DFT results

crystal  system  method  remark  adsorption energy (negative if bound) [eV]
MoO2Cl2 adsorbed on hydroxylated MgO(111), with 13.1 bridging OH per nm²  coverage 1.09 per nm², intact  RPBE-D3//r2SCAN+rVV10  not checked against measurements; a bond of the surface opens  -1.37